DFT results

1. ZrTiSn$_2$S$_4$Se$_4$, nanosheet: PET-OMat-S (machine-learned potential) alloy formation energy referenced to the corresponding TiSnS$_2$Se$_2$ and ZrSnS$_2$Se$_2$ sheets 2.863 meV atom⁻¹